Simulation summary

Formula & Space group & Case & Functional & Result \\
\hline
Ba3Bi2(PO4)4 & C2/c & electron self-trapping & r2SCAN meta-GGA & trapping energy 1.32 eV; level below conduction band 2.93 eV; distortion energy 1.61 eV; hopping barrier 0.13 eV \\
NaPO3NH3 & P6_3 & Cl_O, equilibrated with the crystal's decomposition phases & r2SCAN with HSE06 band edges & formation energy with Fermi level at valence band top (charge +1) -1.21 eV; formation energy with Fermi level at valence band top (charge 0) 3.69 eV; formation energy with Fermi level at valence band top (charge -1) 7.88 eV \\